1. Hf3ZrRh2 (P4/mmm): PBEsol (remark: without LO-TO splitting) highest phonon wavenumber at q = 0 (without LO–TO splitting) 192 cm⁻¹
2. AgAlSe2 (#115): HSE06 calculated direct gap Eg,dir 1.839 eV [observed: AgAlSe2 (chalcopyrite, I-42d): band gap = 2.55 eV]
3. CoNi5 (#123), uniaxially strained by -0.8% along [110]: PBEsol lowest ω_opt(Γ) (< 0 if imaginary) 113.2 cm⁻¹
4. Al2WO6 (P-31m): HSE06 V/N 9.2 Å3/atom
5. Mg2CdZnTe4 (#160): SevenNet-l3i5 (machine-learned potential) (remark: without LO-TO splitting) highest phonon wavenumber at q = 0 (without LO–TO splitting) 246 cm⁻¹
6. Ba2MgAgAu4Zn4 (C2/m): PET-OMat-S (machine-learned potential) (remark: without LO-TO splitting) highest phonon wavenumber at q = 0 (without LO–TO splitting) 207 cm⁻¹
7. Ca2Ag6AlGa3 (#187): PBEsol bulk modulus B0 81 GPa
8. InGaAsP (#24): PBEsol lowest ω_opt(Γ) (< 0 if imaginary) 65.60 cm⁻¹, direction-averaged lattice contribution to the thermal conductivity at 300 K 18.45 W/m-K, isotropic average of the lattice thermal conductivity tensor at 300 K in the absence of isotopic disorder 18.55 W/m-K